Simulation summary

amorphous InGaZnO4, In atom (neighbours O at 2.04, 2.06, 2.13, 2.19 and 2.20 Å; nearest metal Ga at 2.85 Å; 7.24 Å from the defect) at an O vacancy holding one H (charge 0; as H on metal; the missing O was bonded to 1 In, 1 Ga and 2 Zn; nearest metals Zn at 2.0 Å, Zn at 2.0 Å, Ga at 2.5 Å, In at 2.6 Å and Ga at 3.3 Å) / LAK on r2SCAN geometries (remark: a learned potential made the glass; this form is never the stable one in HSE06) / spin-up minus spin-down s-electron count in the atomic PAW sphere: 0.002 electrons / p-electron spin moment of the atom within its PAW sphere: 0.001 electrons / d spin density integrated over the atom's PAW sphere: 0.001 electrons
Ga-Zn-O in the amorphous phase (Ga:Zn at. ratio 2:1), O atom (neighbours Ga at 1.93 Å (which has 4 O), Ga at 1.97 Å (5 O), Ga at 1.99 Å (3 O), Zn at 2.07 Å (4 O); 3.2 Å from the defect) at an O vacancy holding one H (charge 0; as H on metal; the missing O was bonded to 3 Ga; nearest metals Ga at 1.7 Å, Ga at 2.0 Å, Ga at 2.0 Å, Zn at 3.5 Å and Ga at 3.5 Å) / HSE06 on r2SCAN geometries (remark: a learned potential made the glass; this form is never the stable one in HSE06) / spin-up minus spin-down s-electron count in the atomic PAW sphere: 0.007 electrons / p-electron spin moment of the atom within its PAW sphere: 0.033 electrons